First-principles data

Within CCSD(T)//PBE0-D3(BJ), the gas-phase reaction ZnMe2(C2H4) → ZnMe2 + C2H4 (remark: not checked against measurements; a ligand is only loosely held) is found to have a bond dissociation enthalpy at 298 K of 8.7 kJ/mol.